DFT results

formula  case  method  remark  result
anatase TiO2:Hf (1 Hf_Ti per 8 f.u.)  (101) film, +2% epitaxial strain, P1 structure  GGA-PBEsol  not checked against measurements  lowest zone-centre optical mode frequency (24-atom cell, LO–TO splitting neglected) 50 1/cm; max. optical phonon freq. at Γ (24-atom cell, no NAC) 824 1/cm
perovskite CaTiO3 with 1 Y for Ti and 1 F for O in 8 formula units  lowest arrangement found, stress-free, space group P1  GGA-PBEsol  not checked against measurements  lowest zone-centre optical mode frequency (40-atom cell, LO–TO splitting neglected) 85 1/cm; max. optical phonon freq. at Γ (40-atom cell, no NAC) 798 1/cm
rutile-type TiO2 with 1 Ge substituted for Ti per 8 formula units  P1 film, (110) orientation, epitaxially clamped to SnO2  GGA-PBEsol  not checked against measurements; for one orientation of the dopants  lowest zone-centre optical mode frequency (24-atom cell, LO–TO splitting neglected) 67 1/cm; max. optical phonon freq. at Γ (24-atom cell, no NAC) 798 1/cm
Ruddlesden-Popper Ca2ZrO4  stress-free, space group Pbca  GGA-PBEsol  not checked against measurements  lowest zone-centre optical mode frequency (28-atom cell, LO–TO splitting neglected) 80 1/cm; max. optical phonon freq. at Γ (28-atom cell, no NAC) 722 1/cm
B1-MgO/B1-BeO (111) superlattice  sublayers of 3 and 1 cation planes, respectively, stress-free C2/m structure  GGA-PBEsol  not checked against measurements; the rock-salt cell is probably only metastable  lowest zone-centre optical mode frequency (32-atom cell, LO–TO splitting neglected) 144 1/cm; max. optical phonon freq. at Γ (32-atom cell, no NAC) 1136 1/cm
BaTiO3 in its perovskite form  pseudomorphic (111) layer, biaxial strain ε∥ = +2%, sp. gr. Cm  GGA-PBEsol  not checked against measurements  lowest zone-centre optical mode frequency (20-atom cell, LO–TO splitting neglected) 89 1/cm; max. optical phonon freq. at Γ (20-atom cell, no NAC) 758 1/cm
coherent rutile TiO2/HfO2 multilayer with periodic (100) stacking  2 and 1 cation planes in turn, stress-free, space group Pnn2  GGA-PBEsol  not checked against measurements; the rutile cell can't hold a distortion that may lower it  lowest zone-centre optical mode frequency (36-atom cell, LO–TO splitting neglected) 56 1/cm; max. optical phonon freq. at Γ (36-atom cell, no NAC) 815 1/cm
MgO in the rock-salt structure  (111)-oriented film under +2% biaxial strain, space group R-3m  GGA-PBEsol  not checked against measurements  lowest zone-centre optical mode frequency (16-atom cell, LO–TO splitting neglected) 251 1/cm; max. optical phonon freq. at Γ (16-atom cell, no NAC) 540 1/cm
a (100) superlattice of rutile TiO2 and GeO2  2 and 1 cation planes in turn, stress-free, space group Pnnm  GGA-PBEsol  not checked against measurements  lowest zone-centre optical mode frequency (36-atom cell, LO–TO splitting neglected) 76 1/cm; max. optical phonon freq. at Γ (36-atom cell, no NAC) 805 1/cm
rutile-structured TiO2  (001)-oriented film under +3% biaxial strain, space group I-4  GGA-PBEsol  not checked against measurements  lowest zone-centre optical mode frequency (24-atom cell, LO–TO splitting neglected) 44 1/cm; max. optical phonon freq. at Γ (24-atom cell, no NAC) 766 1/cm
calcium-doped TiO2 anatase (2 Ca in place of titanium and 2 vacant oxygen sites in 8 formula units)  energetically most favorable arrangement found, stress-free cell (P-1)  GGA-PBEsol  not checked against measurements; the anatase cell is probably only metastable; the anatase cell is partly reconstructed  lowest zone-centre optical mode frequency (22-atom cell, LO–TO splitting neglected) 63 1/cm; max. optical phonon freq. at Γ (22-atom cell, no NAC) 941 1/cm
perovskite SrTiO3 with 1 C for Ti in 8 formula units  stress-free, space group P1  GGA-PBEsol  not checked against measurements  lowest zone-centre optical mode frequency (40-atom cell, LO–TO splitting neglected) 39 1/cm; max. optical phonon freq. at Γ (40-atom cell, no NAC) 1415 1/cm
perovskite-phase SrTiO3 with Ba occupying 3 of the Sr sites in 4 formula units  lowest arrangement found, (110) film at +2% biaxial strain, space group Pm  GGA-PBEsol  not checked against measurements; for one orientation of the dopants  lowest zone-centre optical mode frequency (20-atom cell, LO–TO splitting neglected) 86 1/cm; max. optical phonon freq. at Γ (20-atom cell, no NAC) 770 1/cm
Ruddlesden-Popper Ca3Hf2O7  (001) film at -2% biaxial strain, space group Cmc21  GGA-PBEsol  not checked against measurements  lowest zone-centre optical mode frequency (24-atom cell, LO–TO splitting neglected) 76 1/cm; max. optical phonon freq. at Γ (24-atom cell, no NAC) 811 1/cm
anatase TiO2:Si (1 Si_Ti per 8 f.u.)  unstressed P-42m structure  GGA-PBEsol  not checked against measurements  lowest zone-centre optical mode frequency (24-atom cell, LO–TO splitting neglected) 70 1/cm; max. optical phonon freq. at Γ (24-atom cell, no NAC) 827 1/cm
SrTiO3 in its perovskite form  (001) film clamped to the lattice of SrNbO3, space group Ima2  GGA-PBEsol  not checked against measurements  lowest zone-centre optical mode frequency (20-atom cell, LO–TO splitting neglected) 65 1/cm; max. optical phonon freq. at Γ (20-atom cell, no NAC) 802 1/cm
anatase TiO2 co-doped with 1 Sr and 2 Ta on Ti sites per 8 formula units  lowest-energy configuration found, zero stress, space group P1  GGA-PBEsol  not checked against measurements  lowest zone-centre optical mode frequency (24-atom cell, LO–TO splitting neglected) 41 1/cm; max. optical phonon freq. at Γ (24-atom cell, no NAC) 922 1/cm
anatase TiO2 with 2 Sc for Ti and 1 W for Ti in 16 formula units  lowest arrangement found, stress-free, space group C2  GGA-PBEsol  not checked against measurements; functionals give different space groups  lowest zone-centre optical mode frequency (48-atom cell, LO–TO splitting neglected) 38 1/cm; max. optical phonon freq. at Γ (48-atom cell, no NAC) 888 1/cm
perovskite-phase SrTiO3 with Ce occupying 1 of the Ti sites in 4 formula units  stress-free P1 structure  GGA-PBEsol  not checked against measurements  lowest zone-centre optical mode frequency (20-atom cell, LO–TO splitting neglected) 61 1/cm; max. optical phonon freq. at Γ (20-atom cell, no NAC) 778 1/cm
TiO2 (anatase)  (001) thin film, in-plane strain 50% of that for lattice matching to LaNiO3, film space group I41/amd  GGA-PBEsol  not checked against measurements  lowest zone-centre optical mode frequency (24-atom cell, LO–TO splitting neglected) 68 1/cm; max. optical phonon freq. at Γ (24-atom cell, no NAC) 801 1/cm
perovskite-phase SrTiO3 with Zr occupying 4 of the Ti sites in 8 formula units  one quasi-random cell, stress-free, space group Cc  GGA-PBEsol  not checked against measurements  lowest zone-centre optical mode frequency (40-atom cell, LO–TO splitting neglected) 34 1/cm; max. optical phonon freq. at Γ (40-atom cell, no NAC) 809 1/cm
perovskite SrSnO3  (001) film at +1% biaxial strain, space group Pnma  GGA-PBEsol  not checked against measurements  lowest zone-centre optical mode frequency (20-atom cell, LO–TO splitting neglected) 90 1/cm; max. optical phonon freq. at Γ (20-atom cell, no NAC) 699 1/cm